Calculated properties

Calculations on Ba2GaNbO6 [Fm-3m] with PET-MAD-S 1.6 (machine-learned potential) yield a Hill-averaged shear modulus GH of 95.90 GPa, a Young's modulus E in the Hill approximation of 239.8 GPa, an elastic constant C11 of 255.8 GPa, an elastic constant C12 of 112.5 GPa, an elastic constant C44 of 116.6 GPa and a Voigt-Reuss-Hill Poisson ratio ν_VRH of 0.251. Calculations on Ca4AsPO [I4mm] with DFT (PBEsol) yield a Hill-averaged shear modulus GH of 44.12 GPa, a Young's modulus E in the Hill approximation of 107.1 GPa, an elastic constant C11 of 140.9 GPa, an elastic constant C12 of 23.01 GPa and an elastic constant C13 of 31.46 GPa. Calculations on FeMn2V3 [P4/mmm] with MACE-MPA-0 (machine-learned potential) yield a Hill-averaged shear modulus GH of 99.86 GPa, a Young's modulus E in the Hill approximation of 261.3 GPa, an elastic constant C11 of 386.6 GPa, an elastic constant C12 of 144.3 GPa, an elastic constant C13 of 147.6 GPa and an elastic constant C33 of 392.6 GPa. Calculations on K4H2ClBr [P2/m] with PBEsol+D3 yield a Hill-averaged shear modulus GH of 8.34 GPa, a Young's modulus E in the Hill approximation of 20.85 GPa, a Voigt-Reuss-Hill Poisson ratio ν_VRH of 0.249, a longitudinal wave speed cL in a polycrystal of 3.469 km/s and a vt (polycrystal) of 2.004 km/s.